Computed values

Compound, Case, Theory, Remark, Result
"Si(100)-(2×1), with one F on each dimer atom", "etch step (*Si)2SiF2 + H2O(g) → (*Si)SiF2(OH) + *SiH (H2O breaking the Si-Si back bond; once the site has reacted with 1 F2), 1.18 nm² cell", transition-state theory on HSE06-D3(BJ)//r2SCAN+rVV10 with a CCSD(T) cluster correction, r2SCAN+rVV10 missed its lab check on barriers, "log10 of the rate of crossing the barrier in s⁻¹ (from the gas at 1 Torr, per free site, 25 °C) -11.1; log10 of the rate of crossing the barrier in s⁻¹ (from the gas at 1 Torr, per free site, 250 °C) -5.6; log10 of the rate of crossing the barrier in s⁻¹ (from the gas at 1 Torr, per free site, 600 °C) -2.6; log10 of the rate constant of crossing the barrier in s⁻¹ (from the adsorbed state, 25 °C) -7.9; log10 of the rate constant of crossing the barrier in s⁻¹ (from the adsorbed state, 250 °C) 0.4; log10 of the rate constant of crossing the barrier in s⁻¹ (from the adsorbed state, 600 °C) 4.8"
β-Si3N4(0001) with 6.0 NH2 and 6.0 NH per nm², "reaction N-SiH(NMe2)2* + N2H4 → N-SiH(NMe2)(NHNH2)* + HNMe2 (co-reactant's ligand exchange; following N-H* + SiH(NMe2)3 → N-SiH(NMe2)2* + HNMe2; the grafted Si is bonded to one NH of the surface), 1.50 nm² cell", transition-state theory on ωB97M-V//r2SCAN+rVV10, r2SCAN+rVV10 missed its lab check on barriers; a higher saddle may lie on the way, "log10 of the rate of crossing the barrier in s⁻¹ (from the gas at 1 Torr, per free site, 100 °C) -15.5; log10 of the rate of crossing the barrier in s⁻¹ (from the gas at 1 Torr, per free site, 200 °C) -11.9; log10 of the rate of crossing the barrier in s⁻¹ (from the gas at 1 Torr, per free site, 300 °C) -9.6; log10 of the rate of crossing the barrier in s⁻¹ (from the gas at 1 Torr, per free site, 400 °C) -8.0; log10 of the rate constant of crossing the barrier in s⁻¹ (from the adsorbed state, 100 °C) -10.5; log10 of the rate constant of crossing the barrier in s⁻¹ (from the adsorbed state, 200 °C) -5.8"
amorphous SiO2 with 4.1 OH per nm², "etch step (*O)2SiF2 + HF(g) → (*O)SiF3 + *OH (HF breaking the Si-O back bond, with a neighbouring group of the surface as the proton's relay; once the site has reacted with 1 HF), at a site where one Si atom starts bonded to F at 1.57, F at 1.57, O at 1.61, O at 1.61 Å, 1.45 nm² cell", transition-state theory on rev-vdW-DF2//r2SCAN+rVV10, "r2SCAN+rVV10 missed its lab check on barriers; a higher saddle may lie on the way; one patch of a glass that a learned potential made; one site of one small amorphous model; the surface is metastable, as it has a lower form", "log10 of the rate of crossing the barrier in s⁻¹ (from the gas at 1 Torr, per free site, 250 °C) -8.9; log10 of the rate of crossing the barrier in s⁻¹ (from the gas at 1 Torr, per free site, 600 °C) -4.7; log10 of the rate constant of crossing the barrier in s⁻¹ (from the adsorbed state, 25 °C) -18.8; log10 of the rate constant of crossing the barrier in s⁻¹ (from the adsorbed state, 250 °C) -5.9; log10 of the rate constant of crossing the barrier in s⁻¹ (from the adsorbed state, 600 °C) 0.9"
Ge(100)-(2×1) with H-Ge-Ge-H surface dimers, "reaction Ge-H* + BCl3 → Ge-BCl2* + HCl (ligand exchange on a hydrogen-ended surface), 1.28 nm² cell", transition-state theory on ωB97M-V//r2SCAN+rVV10, not checked against measurements, "log10 of the rate of crossing the barrier in s⁻¹ (from the gas at 1 Torr, per free site, 100 °C) -15.7; log10 of the rate of crossing the barrier in s⁻¹ (from the gas at 1 Torr, per free site, 200 °C) -12.0; log10 of the rate of crossing the barrier in s⁻¹ (from the gas at 1 Torr, per free site, 300 °C) -9.5; log10 of the rate of crossing the barrier in s⁻¹ (from the gas at 1 Torr, per free site, 400 °C) -7.7; log10 of the rate constant of crossing the barrier in s⁻¹ (from the adsorbed state, 100 °C) -7.0; log10 of the rate constant of crossing the barrier in s⁻¹ (from the adsorbed state, 200 °C) -2.7"
"H/Si(001)-(2×1), H-covered everywhere but the reaction site", "reaction SiH4(g) → SiH3* + H* (dissociative adsorption) at the two atoms of one dimer (bare Ge and bare Ge), 2.36 nm² cell", transition-state theory on r2SCAN+rVV10, this method missed its lab check on barriers, "log10 of the rate of crossing the barrier in s⁻¹ (from the gas at 1 Torr, per free site, 400 °C) 1.5; log10 of the rate of crossing the barrier in s⁻¹ (from the gas at 1 Torr, per free site, 600 °C) 2.0; log10 of the rate of crossing the barrier in s⁻¹ (from the gas at 1 Torr, per free site, 800 °C) 2.3; log10 of the rate of crossing the barrier in s⁻¹ (from the gas at 1 Torr, per free site, 1000 °C) 2.5; log10 of the rate constant of crossing the barrier in s⁻¹ (from the adsorbed state, 400 °C) 8.6; log10 of the rate constant of crossing the barrier in s⁻¹ (from the adsorbed state, 600 °C) 9.4"